a single Ta adatom at an A step (with a square microfacet) of Ir(111); RPBE; energy at the step's foot relative to the terrace -1.373 eV